Relaxed structures from a DFT study of interstitial H at the (110) twin boundary in monoclinic HfO2

They can include metastable forms and reference structures, such as a clean host or a free molecule. Learned potentials proposed many of the starting structures, and made any amorphous part.

A periodic cell (108 Hf and 216 O atoms), relaxed in r2SCAN:
324
Lattice="9.7484 7.2311 0 -6.1364 7.2311 0 0 0 32.7046" pbc="T T T"
Hf -3.994 8.184 0.053
Hf 1.301 8.184 0.053
Hf 6.596 8.184 0.053
O 1.161 2.704 0.273
O 0.32 9.935 0.273
O 5.615 9.935 0.273
O -0.307 4.524 1.43
O 4.988 4.524 1.43
O 4.147 11.755 1.43
Hf -1.396 6.247 1.463
Hf 3.899 6.247 1.463
Hf 3.057 13.478 1.463
O -2.986 4.891 1.627
O 2.309 4.891 1.627
O 1.467 12.122 1.627
Hf -0.442 2.448 1.683
Hf -1.283 9.679 1.683
Hf 4.012 9.679 1.683
O 0.713 0.683 1.79
O -0.128 7.914 1.79
O 5.167 7.914 1.79
O -2.788 7.976 1.766
O 2.507 7.976 1.766
O 7.802 7.976 1.766
O 1.162 2.805 3.151
O 0.321 10.036 3.151
O 5.615 10.036 3.151
Hf -3.929 8.351 3.426
Hf 1.366 8.351 3.426
Hf 6.661 8.351 3.426
O -1.445 2.525 3.499
O -1.873 6.147 3.518
O 3.422 6.147 3.518
O -2.286 9.756 3.499
O 3.009 9.756 3.499
O 2.581 13.378 3.518
Hf -3.513 4.738 3.586
Hf 1.782 4.738 3.586
Hf 0.941 11.969 3.586
O -4.56 6.421 3.862
O 0.735 6.421 3.862
O 6.03 6.421 3.862
O 0.289 4.298 5.223
O 5.584 4.297 5.223
O -2.371 4.36 5.246
O 2.924 4.36 5.246
O 4.742 11.529 5.223
O 2.083 11.591 5.246
Hf -0.867 6.063 5.332
Hf 4.428 6.063 5.332
Hf 3.587 13.294 5.332
O -3.415 8.511 5.388
O 1.88 8.511 5.388
O 7.175 8.511 5.388
O 0.105 0.905 5.593
Hf -0.979 2.631 5.554
O -0.737 8.136 5.593
O 4.558 8.136 5.593
Hf -1.821 9.862 5.554
Hf 3.474 9.862 5.554
O -4.556 6.319 6.739
O 0.738 6.319 6.739
O 6.033 6.319 6.739
Hf -3.578 4.567 6.96
Hf 1.717 4.567 6.96
Hf 0.876 11.798 6.96
Hf -4.452 8.329 7.123
Hf 0.843 8.329 7.123
Hf 6.138 8.329 7.123
O -1.878 5.862 7.164
O 3.417 5.862 7.164
O 2.575 13.093 7.164
O -2.159 2.816 7.35
O 0.471 2.832 7.311
O 3.135 2.816 7.35
O 2.294 10.047 7.35
O -0.371 10.063 7.311
O 4.924 10.063 7.311
O 0.302 0.635 8.807
O -3.185 7.914 8.773
O -0.539 7.866 8.807
O 2.11 7.914 8.773
O 4.756 7.866 8.807
O 7.405 7.914 8.773
Hf -0.903 2.401 9.024
O -3.491 4.931 8.962
O 1.804 4.931 8.962
Hf -1.744 9.632 9.024
Hf 3.551 9.632 9.024
O 0.963 12.162 8.962
Hf -1.798 6.191 9.187
Hf 3.497 6.191 9.187
Hf 2.656 13.423 9.187
O -0.85 4.411 9.454
O 4.445 4.411 9.454
O 3.603 11.642 9.454
O 0.816 2.649 10.269
O -0.026 9.88 10.269
O 5.269 9.88 10.269
Hf -4.392 8.092 10.542
Hf 0.903 8.092 10.542
Hf 6.198 8.092 10.542
Hf 0.848 4.654 10.737
Hf 6.143 4.655 10.737
Hf 5.302 11.886 10.737
O -2.671 9.327 10.814
O 2.624 9.327 10.814
O 7.919 9.327 10.814
O -0.366 6.421 10.937
O 4.928 6.421 10.937
O 4.087 13.652 10.937
O -3.015 6.376 10.98
O 2.28 6.376 10.98
O 7.575 6.376 10.98
O -3.176 4.218 12.387
O -0.53 4.172 12.431
O 2.118 4.218 12.387
O 4.765 4.173 12.431
O 1.277 11.449 12.387
O 3.924 11.404 12.431
Hf -1.744 5.939 12.63
Hf 3.551 5.939 12.63
O -4.362 8.498 12.554
O 0.933 8.498 12.554
O 6.228 8.498 12.554
Hf 2.709 13.17 12.63
Hf -1.799 2.501 12.825
Hf -2.641 9.733 12.825
Hf 2.654 9.733 12.825
O -1.712 7.945 13.098
O 3.583 7.945 13.098
O 8.878 7.945 13.098
O -0.047 6.182 13.915
O 5.248 6.182 13.915
O 4.406 13.413 13.915
Hf 0.901 4.402 14.18
Hf 0.06 11.633 14.18
Hf 5.355 11.633 14.18
Hf 0.848 0.962 14.344
Hf 0.007 8.193 14.344
Hf 5.302 8.193 14.344
O -2.701 5.664 14.405
O 2.593 5.664 14.405
O 1.752 12.895 14.405
O -0.357 2.727 14.561
O 2.289 2.679 14.594
O 1.448 9.91 14.594
O 6.743 9.91 14.594
O -1.198 9.958 14.561
O 4.097 9.958 14.561
O -4.032 7.779 16.018
O 1.263 7.779 16.019
O 6.558 7.779 16.019
O -1.367 7.763 16.057
O 3.928 7.763 16.057
O 9.223 7.763 16.057
Hf -1.739 2.265 16.244
O 0.984 4.729 16.203
O 6.279 4.729 16.203
Hf -2.581 9.496 16.245
Hf 2.714 9.496 16.245
O 5.438 11.96 16.203
Hf -2.612 6.027 16.406
Hf 2.683 6.027 16.406
Hf 7.978 6.026 16.406
O -1.632 4.275 16.627
O 3.663 4.275 16.626
O 2.821 11.506 16.626
Hf 0.926 0.732 17.816
O -0.163 2.455 17.781
Hf 0.084 7.964 17.815
Hf 5.38 7.964 17.815
O -1.005 9.686 17.783
O 4.29 9.686 17.782
O 2.516 2.087 17.979
Hf -0.028 4.532 18.036
Hf 5.267 4.531 18.036
O 1.674 9.319 17.979
O 6.97 9.318 17.979
Hf 4.425 11.762 18.036
O -3.819 6.234 18.118
O 1.476 6.234 18.118
O 6.771 6.234 18.118
O -1.184 6.296 18.143
O 4.112 6.296 18.143
O 3.27 13.527 18.143
O -1.632 4.174 19.504
O 3.663 4.175 19.504
O 2.822 11.405 19.504
Hf -2.677 5.859 19.779
Hf 2.618 5.859 19.779
Hf 1.776 13.09 19.779
O 0.975 4.454 19.851
O -4.734 8.063 19.87
O 0.561 8.063 19.87
O 5.856 8.063 19.87
Hf -3.094 9.473 19.938
Hf 2.201 9.473 19.938
Hf 7.496 9.472 19.938
O 0.134 11.685 19.851
O 5.429 11.685 19.851
O -2.046 7.789 20.214
O 3.249 7.789 20.214
O 8.543 7.789 20.214
O 1.901 2.619 21.598
O -0.759 2.681 21.576
O -1.6 9.913 21.575
O 1.059 9.85 21.598
O 3.695 9.912 21.576
O 6.354 9.85 21.599
Hf 0.397 0.916 21.684
O -3.192 5.7 21.74
O 2.103 5.7 21.74
O 7.397 5.701 21.74
Hf -0.445 8.147 21.684
Hf 4.85 8.147 21.684
Hf 0.509 4.348 21.906
Hf 5.804 4.348 21.906
O -0.576 6.073 21.945
O 4.719 6.073 21.945
Hf 4.962 11.58 21.906
O 3.878 13.305 21.945
O -2.05 7.891 23.092
O 3.245 7.891 23.092
O 8.54 7.891 23.092
Hf 3.108 2.412 23.312
Hf 2.266 9.643 23.312
Hf 7.561 9.643 23.312
O 1.408 1.117 23.517
Hf -2.155 5.881 23.475
Hf 3.14 5.881 23.475
O 0.567 8.348 23.517
O 5.862 8.348 23.517
Hf 2.299 13.112 23.475
O -0.941 4.147 23.664
O 4.354 4.147 23.664
O 1.689 4.163 23.702
O 0.848 11.394 23.702
O 3.513 11.378 23.663
O 6.143 11.395 23.702
O -3.421 6.296 25.126
O 1.874 6.296 25.126
O 7.169 6.296 25.125
O -0.772 6.344 25.159
O 4.523 6.344 25.159
O 3.681 13.575 25.159
O -3.116 9.279 25.314
O 2.179 9.28 25.314
O 7.474 9.28 25.314
Hf 0.433 4.578 25.376
Hf 5.728 4.578 25.376
Hf 4.886 11.809 25.376
Hf -4.809 8.019 25.539
Hf 0.486 8.019 25.539
Hf 5.781 8.019 25.54
O 0.38 2.568 25.806
O -0.461 9.799 25.806
O 4.833 9.799 25.806
O -1.286 4.33 26.621
O 4.009 4.33 26.622
O 3.168 11.561 26.622
Hf -2.214 6.118 26.894
Hf 3.08 6.118 26.894
Hf 2.239 13.349 26.894
Hf -1.318 2.324 27.088
Hf -2.16 9.556 27.089
Hf 3.135 9.556 27.089
O -3.935 4.883 27.166
O 1.36 4.883 27.166
O 0.518 12.114 27.166
O -0.104 0.558 27.289
O -3.592 7.834 27.332
O -0.945 7.789 27.289
O 1.703 7.834 27.332
O 4.35 7.789 27.289
O 6.998 7.834 27.332
O 2.706 2.761 28.74
O 1.865 9.992 28.74
O 7.16 9.992 28.74
O 0.06 2.806 28.783
O -0.782 10.037 28.783
O 4.513 10.037 28.783
O -2.245 5.712 28.906
O 3.05 5.713 28.906
O 2.208 12.944 28.906
Hf 1.274 1.04 28.983
Hf 0.433 8.271 28.983
Hf 5.727 8.271 28.983
Hf 1.329 4.478 29.177
Hf 0.487 11.709 29.177
Hf 5.782 11.709 29.177
O -4.895 6.265 29.45
O 0.4 6.265 29.45
O 5.695 6.265 29.45
O -0.423 0.797 30.268
O -1.264 8.028 30.268
O 4.03 8.028 30.268
Hf -1.371 2.577 30.532
Hf -2.213 9.808 30.532
Hf 3.082 9.808 30.532
Hf -1.318 6.017 30.696
Hf 3.976 6.017 30.696
Hf 3.135 13.248 30.696
O -3.905 8.546 30.757
O 1.39 8.546 30.757
O 6.685 8.546 30.757
O -2.76 4.3 30.947
O -0.114 4.252 30.913
O 2.535 4.3 30.947
O 5.181 4.252 30.913
O 1.694 11.531 30.947
O 4.34 11.483 30.913
O -5.239 6.447 32.409
O -2.575 6.431 32.371
O 0.055 6.447 32.409
O 2.72 6.431 32.371
O 5.35 6.447 32.409
O 8.015 6.431 32.371
O -1.455 2.25 32.556
Hf 1.269 4.715 32.597
O -2.296 9.481 32.556
O 2.999 9.482 32.556
Hf 0.428 11.946 32.597
Hf 5.723 11.946 32.597

A periodic cell (1 H, 108 Hf and 216 O atoms, charge -1), relaxed in r2SCAN:
325
Lattice="9.7484 7.2311 0 -6.1364 7.2311 0 0 0 32.7046" pbc="T T T"
Hf -3.857 6.624 0.106
Hf 1.437 6.625 0.106
Hf 6.732 6.625 0.103
O 1.252 1.092 0.364
O 0.41 8.323 0.364
O 5.705 8.324 0.363
O -0.066 6.267 1.749
O 5.229 6.267 1.747
O 4.388 13.498 1.748
Hf -0.37 0.79 1.805
O -2.718 6.311 1.788
O 2.577 6.311 1.788
O 7.872 6.31 1.785
Hf -1.212 8.022 1.808
Hf 4.083 8.022 1.807
O -0.111 2.902 1.905
O 2.489 3.129 1.885
O -0.953 10.133 1.905
O 4.342 10.133 1.905
O 1.647 10.361 1.886
O 6.942 10.361 1.885
Hf -1.311 4.581 1.992
Hf 3.984 4.581 1.992
Hf 3.142 11.812 1.992
O 1.207 1.044 3.263
O 0.367 8.276 3.263
O 5.661 8.276 3.261
Hf -3.916 6.542 3.468
Hf 1.378 6.542 3.467
Hf 6.673 6.541 3.463
Hf 1.399 3.051 3.604
O -2.241 7.888 3.637
O 3.054 7.889 3.637
O 8.349 7.888 3.634
Hf 0.557 10.282 3.605
Hf 5.852 10.283 3.604
O -2.448 4.757 3.808
O 0.177 4.756 3.774
O 2.846 4.756 3.808
O 5.471 4.755 3.773
O 2.005 11.988 3.808
O 4.63 11.987 3.774
O -0.003 2.608 5.286
O 2.642 2.653 5.26
O -0.845 9.837 5.287
O 4.45 9.838 5.287
O 1.8 9.884 5.26
O 7.096 9.885 5.258
Hf -1.2 4.369 5.498
Hf 4.094 4.367 5.498
O -3.761 6.867 5.462
O 1.533 6.868 5.462
O 6.829 6.869 5.457
Hf 3.252 11.6 5.499
Hf -2.095 8.16 5.672
Hf 3.199 8.161 5.67
Hf 8.496 8.161 5.665
O -1.118 6.39 5.888
O 4.175 6.39 5.886
O 3.333 13.621 5.889
O 5.805 4.618 6.749
O 0.509 4.619 6.753
O 4.962 11.85 6.753
Hf 1.446 2.839 7.031
Hf 0.602 10.068 7.033
Hf 5.898 10.069 7.029
Hf -4.742 6.626 7.231
Hf 0.551 6.627 7.23
Hf 5.846 6.626 7.22
O -2.131 4.08 7.287
O 3.167 4.077 7.29
O 2.325 11.305 7.29
O 0.182 1.159 7.407
O -0.663 8.388 7.412
O 4.632 8.388 7.408
O -3.307 8.35 7.46
O 1.986 8.348 7.46
O 7.283 8.351 7.455
O -0.825 6.144 8.903
O 4.471 6.141 8.898
O -3.468 6.199 8.87
O 1.826 6.193 8.87
O 7.123 6.189 8.852
O 3.629 13.379 8.902
O 1.479 3.251 9.035
O 0.633 10.481 9.035
O 5.934 10.482 9.031
Hf -2.038 7.913 9.127
Hf 3.259 7.914 9.123
Hf 8.559 7.918 9.111
Hf -2.092 4.479 9.31
Hf 3.201 4.475 9.314
Hf 2.361 11.709 9.31
O -1.164 2.69 9.579
O -2.013 9.914 9.585
O 3.281 9.915 9.58
O 4.991 8.166 10.343
O 0.536 0.94 10.353
O -0.304 8.163 10.353
Hf 5.91 6.372 10.642
Hf -4.678 6.385 10.678
Hf 0.618 6.378 10.671
Hf 0.563 2.938 10.838
Hf -0.285 10.163 10.84
Hf 5.014 10.169 10.83
O -2.952 7.604 10.917
O 2.349 7.592 10.912
O 7.636 7.596 10.885
O -0.65 4.708 11.034
O 4.638 4.705 11.034
O 3.803 11.94 11.029
O 1.994 4.65 11.085
O -3.301 4.666 11.076
O 1.151 11.882 11.078
O -0.805 2.476 12.509
O 1.829 2.51 12.508
O -1.66 9.692 12.524
O 0.981 9.718 12.479
O 3.644 9.706 12.511
O 6.289 9.747 12.465
O 5.949 6.759 12.638
Hf -2.02 4.228 12.728
Hf 3.277 4.223 12.743
O -4.651 6.788 12.679
O 0.655 6.757 12.676
Hf 2.438 11.464 12.732
Hf -2.916 8 12.937
Hf 2.374 8.014 12.921
Hf 7.697 8.009 12.89
O -1.973 6.229 13.174
O 3.321 6.233 13.195
O 2.468 13.461 13.178
O -0.358 4.45 14.094
O 4.947 4.455 14.059
O 4.117 11.714 14.061
Hf 0.627 2.693 14.298
Hf -0.213 9.924 14.303
Hf 5.072 9.939 14.278
O -2.982 3.955 14.485
O 2.301 3.995 14.509
Hf -0.297 6.475 14.531
Hf 5.023 6.512 14.467
O 1.525 11.099 14.489
O -0.65 1.051 14.639
O 6.472 8.196 14.582
O 3.791 8.273 14.628
Hf 4.147 13.73 14.555
O -4.115 8.191 14.703
O 1.165 8.167 14.68
O -1.479 8.258 14.664
O 6.309 5.834 15.989
O -1.785 6.104 16.064
O 2.682 13.38 16.062
O 0.896 6.148 16.247
O 3.631 6.163 16.198
O 0.842 2.927 16.338
O -4.431 6.188 16.279
Hf -2.913 7.779 16.347
Hf 2.355 7.809 16.312
Hf 7.577 7.791 16.288
O 0.019 10.126 16.332
O 5.261 10.24 16.299
Hf -2.767 4.279 16.48
Hf 2.521 4.279 16.506
Hf 1.698 11.548 16.472
H 5.503 7.81 16.562
O -2.6 9.784 16.745
O -1.797 2.501 16.765
O 2.699 9.738 16.77
Hf 5.256 6.33 17.778
O -1.261 4.587 18.115
O 4.011 4.624 18.134
O 3.174 11.843 18.101
Hf -0.115 2.822 18.2
O 1.386 4.518 18.19
O 7.004 7.34 18.203
O 1.601 7.613 18.202
O -3.711 7.653 18.221
O -1.122 7.973 18.237
Hf -0.947 10.111 18.181
Hf 4.32 10.079 18.192
O 0.503 11.793 18.157
O 5.847 11.758 18.177
O -0.237 0.747 18.332
Hf -5.26 6.262 18.362
Hf 0.033 6.257 18.352
O 4.193 7.983 18.446
O -1.739 2.523 19.573
O -2.528 9.807 19.609
O 2.751 9.811 19.605
Hf -2.679 4.299 19.838
Hf 1.732 11.586 19.835
Hf 2.622 4.338 19.863
O 0.894 2.99 20.04
Hf 7.906 7.723 19.989
Hf -2.674 7.802 19.972
Hf 2.638 7.789 19.98
O 0.08 10.205 20.02
O 5.356 10.252 20.037
O -1.447 6.104 20.128
O 3.072 13.305 20.141
O -4.104 6.109 20.183
O 1.132 6.106 20.168
O 3.759 6.056 20.303
O 6.612 6.039 20.386
O -3.922 8.205 21.631
O 1.37 8.185 21.645
O 6.656 8.247 21.629
O -0.446 1.008 21.663
O -1.283 8.255 21.662
O 4.007 8.266 21.677
O 2.498 3.949 21.85
O -2.78 3.97 21.831
Hf 5.22 6.476 21.822
O 1.698 11.141 21.829
Hf -5.363 6.485 21.871
Hf -0.079 6.495 21.872
Hf -0.01 9.921 22.048
Hf 5.273 9.918 22.049
Hf 0.813 2.688 22.054
O -0.135 4.478 22.295
O 5.171 4.461 22.32
O 4.34 11.715 22.323
O -1.794 6.24 23.124
O 2.662 13.463 23.119
O 3.513 6.235 23.177
Hf -2.716 8.032 23.401
Hf 2.588 8.017 23.397
Hf 7.862 8.02 23.384
Hf -1.818 4.233 23.598
Hf 3.484 4.239 23.603
Hf 2.637 11.46 23.592
O -4.444 6.805 23.678
O 0.85 6.787 23.677
O 6.148 6.799 23.664
O -0.604 2.467 23.795
O -1.442 9.689 23.81
O 3.853 9.699 23.811
O 2.043 2.503 23.856
O 1.202 9.736 23.856
O 6.501 9.751 23.851
O 1.367 11.902 25.25
O -3.088 4.677 25.252
O -0.441 4.72 25.293
O 2.206 4.668 25.26
O 4.859 4.715 25.303
O 4.014 11.954 25.299
O -2.734 7.611 25.414
O 2.55 7.622 25.421
O 7.856 7.615 25.405
Hf 0.778 2.953 25.496
Hf -0.062 10.182 25.494
Hf 5.229 10.187 25.493
Hf -4.463 6.39 25.682
Hf 0.834 6.389 25.683
Hf 6.127 6.393 25.662
O 0.753 0.951 25.977
O -0.09 8.179 25.978
O 5.206 8.183 25.973
O -0.939 2.706 26.757
O -1.779 9.935 26.765
O 3.52 9.941 26.765
Hf -1.871 4.491 27.038
Hf 3.426 4.49 27.04
Hf 2.581 11.724 27.035
Hf -1.816 7.932 27.2
Hf 3.478 7.934 27.198
Hf 8.77 7.932 27.194
O 1.715 3.248 27.286
O 0.878 10.479 27.283
O 6.171 10.483 27.283
O -0.608 6.162 27.428
O 4.685 6.167 27.425
O 3.844 13.398 27.427
O -3.251 6.215 27.462
O 2.044 6.213 27.464
O 7.338 6.217 27.453
O 0.401 1.157 28.916
O -3.076 8.367 28.873
O -0.438 8.387 28.917
O 2.22 8.367 28.872
O 4.857 8.389 28.917
O 7.514 8.367 28.868
O -1.923 4.134 29.065
O 3.37 4.133 29.067
Hf -4.524 6.64 29.1
Hf 0.773 6.638 29.1
Hf 6.067 6.638 29.093
O 2.528 11.369 29.065
Hf 1.66 2.87 29.29
Hf 0.82 10.103 29.288
Hf 6.114 10.103 29.288
O 0.697 4.63 29.52
O 5.99 4.63 29.516
O 5.15 11.862 29.518
O -0.833 6.431 30.556
O 4.463 6.431 30.554
Hf -1.869 8.178 30.648
Hf 3.426 8.177 30.648
Hf 8.719 8.178 30.645
O 3.621 13.663 30.556
O -3.489 6.844 30.835
O 1.807 6.844 30.836
O 7.1 6.844 30.832
Hf -0.936 4.378 30.891
Hf 4.359 4.378 30.891
Hf 3.517 11.609 30.89
O 0.227 2.61 31.03
O 2.86 2.675 31.038
O -0.614 9.842 31.029
O 4.681 9.842 31.029
O 2.018 9.906 31.035
O 7.313 9.906 31.035
O 0.625 4.751 32.404
O 5.922 4.751 32.402
O 5.079 11.982 32.403
Hf 1.703 3.071 32.694
O -2.005 4.585 32.679
O 3.29 4.585 32.679
O -2.196 7.997 32.701
O 3.099 7.998 32.701
O 8.393 7.998 32.699
Hf 0.862 10.302 32.693
Hf 6.156 10.303 32.693
O 2.45 11.815 32.678

A periodic cell (1 H, 108 Hf and 216 O atoms, charge -1), relaxed in r2SCAN:
325
Lattice="9.7484 7.2311 0 -6.1364 7.2311 0 0 0 32.7046" pbc="T T T"
O -1.79 4.402 0.01
O 3.506 4.401 0.012
O -2.313 8.112 0.029
O 2.982 8.111 0.028
O 8.278 8.111 0.029
O 2.663 11.633 0.011
Hf -3.937 6.674 0.069
Hf 1.358 6.674 0.069
Hf 6.653 6.674 0.069
O 1.141 1.122 0.357
O 0.299 8.353 0.357
O 5.594 8.352 0.356
O -0.134 6.211 1.715
O 5.16 6.21 1.715
O -2.796 6.281 1.729
O 2.499 6.28 1.728
O 7.794 6.28 1.729
O 4.319 13.442 1.716
Hf -0.453 0.747 1.841
Hf -1.295 7.978 1.841
Hf 4.001 7.977 1.839
O 2.259 3.232 1.89
O 1.416 10.464 1.889
O 6.713 10.462 1.887
Hf -1.408 4.549 2.072
Hf 3.886 4.549 2.077
Hf 3.044 11.78 2.073
O -0.364 2.807 2.154
O -1.206 10.038 2.154
O 4.09 10.038 2.152
O 1.164 1.007 3.229
O 0.323 8.238 3.228
O 5.618 8.238 3.227
Hf -4.006 6.478 3.461
Hf 1.288 6.477 3.46
Hf 6.582 6.477 3.462
Hf 1.241 3.016 3.638
Hf 0.397 10.248 3.636
Hf 5.694 10.247 3.632
O -2.3 7.753 3.677
O 2.997 7.751 3.676
O 8.292 7.75 3.677
O 0.028 4.757 3.821
O 5.322 4.757 3.824
O 4.481 11.987 3.822
O -2.604 4.734 3.861
O 2.69 4.734 3.867
O 1.849 11.966 3.864
O -0.143 2.546 5.315
O 2.506 2.596 5.288
O -0.986 9.777 5.317
O 1.664 9.826 5.284
O 4.31 9.776 5.314
O 6.96 9.824 5.28
Hf -1.351 4.31 5.539
O -3.949 6.85 5.465
O 1.346 6.852 5.462
O 6.639 6.852 5.465
Hf 3.101 11.541 5.542
Hf 3.938 4.309 5.554
Hf -2.248 8.102 5.704
Hf 3.047 8.102 5.699
Hf 8.345 8.102 5.701
O -1.307 6.319 5.971
O 3.983 6.319 5.98
O 3.145 13.55 5.974
O 0.367 4.561 6.777
O 5.663 4.561 6.777
O 4.818 11.79 6.78
Hf 1.299 2.776 7.073
Hf 0.45 10.002 7.067
Hf 5.748 10.001 7.057
Hf 0.393 6.566 7.249
O -2.285 4.006 7.323
O 3.017 4.002 7.344
Hf -4.902 6.567 7.253
Hf 5.69 6.564 7.253
O 2.169 11.236 7.328
O 0.023 1.102 7.449
O -0.823 8.332 7.449
O 4.476 8.331 7.448
O -3.47 8.281 7.492
O 1.824 8.282 7.488
O 7.122 8.28 7.489
O -3.641 6.128 8.908
O -0.993 6.086 8.933
O 1.656 6.121 8.901
O 6.944 6.126 8.909
O 3.458 13.318 8.938
O 4.303 6.083 8.952
O 1.314 3.171 9.081
Hf 3.091 7.845 9.142
O 0.466 10.404 9.075
O 5.77 10.389 9.067
Hf -2.207 7.849 9.155
Hf 8.384 7.848 9.151
Hf -2.263 4.409 9.344
Hf 2.185 11.643 9.347
Hf 3.026 4.411 9.388
O -1.325 2.626 9.59
O -2.179 9.853 9.612
O 3.128 9.857 9.594
O -0.534 8.095 10.448
O 0.311 0.856 10.467
O 4.754 8.086 10.475
Hf -4.861 6.313 10.71
Hf 0.428 6.312 10.691
Hf 5.714 6.302 10.716
Hf 0.362 2.887 10.88
O -3.168 7.579 10.929
O 2.103 7.605 10.889
O 7.396 7.595 10.906
Hf -0.489 10.116 10.885
Hf 4.818 10.11 10.862
O -3.483 4.568 11.095
O -0.846 4.645 11.067
O 1.804 4.581 11.139
O 4.444 4.635 11.099
O 0.969 11.819 11.107
O 3.611 11.87 11.069
O -1.024 2.488 12.544
O 1.605 2.472 12.562
O -1.833 9.715 12.608
O 0.773 9.712 12.559
O 3.437 9.729 12.586
O 6.054 9.703 12.562
O -4.713 6.539 12.719
O 0.541 6.646 12.687
O 5.872 6.576 12.737
Hf -2.271 4.158 12.781
Hf 2.192 11.418 12.782
Hf 2.982 4.167 12.92
Hf -3.011 7.897 12.939
Hf 2.247 7.924 12.891
Hf 7.555 7.936 12.904
O -2.005 6.144 13.123
O 3.27 6.201 13.092
O 2.42 13.424 13.106
Hf 0.574 2.667 14.395
O 1.516 4.645 14.421
Hf -0.385 9.822 14.367
Hf 4.903 9.885 14.37
H 2.736 2.871 14.547
O -3.454 4.176 14.459
O 1.033 11.374 14.466
O 3.628 11.526 14.52
O -0.749 0.994 14.608
O -0.919 4.182 14.573
O 4.472 4.345 14.561
Hf -0.364 6.27 14.552
Hf 4.826 6.464 14.564
O -4.271 8.02 14.582
O -1.569 8.123 14.617
O 1.062 8.158 14.567
O 3.683 8.202 14.617
O 6.343 8.166 14.572
Hf 3.988 13.666 14.567
O -2.056 6.102 16.008
O 3.206 6.158 16.02
O 2.368 13.381 16.005
Hf 2.78 4.128 16.192
Hf -3.073 7.796 16.241
Hf -2.526 4.134 16.313
Hf 2.171 7.844 16.265
Hf 7.477 7.844 16.256
Hf 1.918 11.388 16.333
O 1.175 2.657 16.352
O -4.768 6.427 16.384
O 0.488 6.535 16.399
O 5.815 6.477 16.367
O 0.337 9.861 16.38
O 5.624 9.861 16.373
O -1.473 2.453 16.732
O -2.294 9.669 16.711
O 2.991 9.711 16.681
O -3.68 4.527 18.024
O 1.619 4.535 17.971
O 4.24 4.608 18.022
O 0.768 11.777 18.017
O 3.393 11.845 18.046
O -1.052 4.61 18.052
Hf 0.111 2.856 18.162
O -3.453 7.578 18.224
O 1.821 7.614 18.247
O 7.12 7.593 18.236
Hf -0.746 10.073 18.155
Hf 4.56 10.08 18.165
Hf -5.091 6.268 18.411
Hf 0.202 6.269 18.417
Hf 5.486 6.266 18.407
O 0.024 0.794 18.533
O 4.464 8.026 18.528
O -0.825 8.021 18.557
O -1.511 2.592 19.574
O -2.37 9.819 19.562
O 2.933 9.826 19.566
Hf 2.799 4.349 19.717
Hf -2.491 4.345 19.759
Hf 1.956 11.58 19.761
O 1.093 3.092 19.991
Hf -2.445 7.813 19.957
Hf 2.851 7.815 19.961
Hf 8.146 7.816 19.957
O 0.247 10.323 20.003
O 5.548 10.309 20.004
O -3.9 6.075 20.204
O -1.242 6.055 20.171
O 1.399 6.071 20.199
O 4.054 6.058 20.151
O 6.686 6.076 20.2
O 3.209 13.292 20.166
O -3.729 8.228 21.612
O 1.565 8.227 21.612
O 6.863 8.227 21.612
O -0.232 1.05 21.658
O -1.076 8.278 21.659
O 4.22 8.279 21.658
O -2.565 3.964 21.788
O 2.735 3.965 21.769
O 1.89 11.196 21.786
Hf -5.167 6.511 21.855
Hf 0.129 6.509 21.854
Hf 5.424 6.509 21.854
Hf 1.031 2.733 22.005
Hf 0.181 9.959 22.011
Hf 5.478 9.959 22.016
O 0.086 4.505 22.321
O 5.382 4.507 22.323
O 4.538 11.736 22.321
O -1.599 6.264 23.113
O 3.692 6.265 23.106
O 2.853 13.496 23.112
Hf -2.527 8.052 23.377
Hf 2.766 8.053 23.379
Hf 8.064 8.054 23.378
Hf -1.637 4.259 23.565
Hf 3.652 4.259 23.552
Hf 2.815 11.49 23.565
O -4.25 6.82 23.657
O 1.043 6.822 23.657
O 6.337 6.823 23.656
O -0.425 2.493 23.787
O 2.223 2.542 23.815
O -1.269 9.724 23.785
O 4.028 9.723 23.787
O 1.382 9.77 23.821
O 6.678 9.769 23.823
O -2.912 4.694 25.231
O 2.383 4.693 25.227
O 1.541 11.925 25.23
O -0.265 4.74 25.283
O 5.028 4.741 25.281
O 4.188 11.971 25.283
O -2.571 7.649 25.4
O 2.725 7.647 25.4
O 8.019 7.647 25.4
Hf 0.947 2.975 25.459
Hf 0.103 10.207 25.46
Hf 5.4 10.205 25.463
Hf -4.294 6.415 25.661
Hf 1 6.414 25.661
Hf 6.294 6.414 25.66
O 0.91 0.968 25.945
O 0.069 8.199 25.945
O 5.364 8.199 25.947
O -0.744 2.734 26.776
O -1.586 9.965 26.777
O 3.709 9.965 26.777
Hf -1.703 4.509 27.02
Hf 3.591 4.509 27.017
Hf 2.749 11.74 27.02
O 1.906 3.239 27.242
Hf -1.652 7.952 27.189
Hf 3.642 7.951 27.189
Hf 8.937 7.952 27.188
O 1.064 10.47 27.243
O 6.36 10.47 27.244
O -3.101 6.234 27.44
O -0.454 6.187 27.411
O 2.194 6.234 27.439
O 4.841 6.187 27.411
O 7.488 6.233 27.439
O 3.999 13.418 27.411
O 0.558 1.136 28.914
O -2.911 8.354 28.873
O -0.283 8.367 28.915
O 2.384 8.354 28.873
O 5.011 8.367 28.915
O 7.679 8.354 28.873
O -1.814 4.2 29.055
O 3.482 4.2 29.053
Hf -4.365 6.644 29.088
Hf 0.93 6.643 29.088
Hf 6.225 6.643 29.087
O 2.64 11.432 29.054
Hf 1.79 2.89 29.239
Hf 0.947 10.121 29.24
Hf 6.242 10.121 29.24
O 0.797 4.633 29.465
O 6.092 4.633 29.466
O 5.25 11.864 29.466
O -0.636 6.464 30.685
O 4.658 6.464 30.684
Hf -1.756 8.174 30.678
Hf 3.539 8.174 30.678
Hf 8.835 8.174 30.678
O 3.816 13.695 30.684
O -3.326 6.8 30.83
O 1.97 6.799 30.83
O 7.264 6.8 30.83
O 2.987 2.674 30.947
Hf -0.801 4.377 30.888
Hf 4.493 4.377 30.888
O 2.145 9.904 30.947
O 7.44 9.904 30.947
Hf 3.652 11.608 30.888
O 0.349 2.615 30.984
O -0.493 9.846 30.984
O 4.802 9.846 30.984
O 0.813 4.722 32.344
O 6.108 4.722 32.343
O 5.266 11.954 32.344
Hf 1.845 3.03 32.615
Hf 1.003 10.261 32.615
Hf 6.297 10.261 32.614
